First-principles data

Compound & System & Theory & Remark & Change in s-orbital occupation in the atomic sphere relative to the same atom in the defect-free structure \\
\hline
InGaZnO4 in the amorphous phase & Zn atom (with a share of the trapped electrons; neighbours O at 2.07, 2.09 and 2.11 Å; nearest metal Zn at 2.79 Å; 1.62 Å from the defect) at an O vacancy (charge 0; the missing O was bonded to 1 In and 3 Zn; nearest metals Zn at 1.6 Å, In at 1.7 Å, Zn at 1.8 Å, Zn at 2.8 Å and Zn at 3.3 Å) & DFT-r2SCAN & a learned potential made the glass; includes a lasting rearrangement of the glass & 0.07 \\